Computed values

am-InGaZnO4, Zn atom (bonded to 5 O; to 4 O without the defect; 3.44 Å from the defect) at interstitial H (charge +1; as a hydroxyl; nearest metals Ga at 2.4 Å, Zn at 2.6 Å, Ga at 2.6 Å, Ga at 3.1 Å and Zn at 3.1 Å) | r²SCAN (remark: such values missed their lab check; a learned potential made the glass) | ⁶⁷Zn C_Q 34.2 MHz | EFG asymmetry parameter η 0.10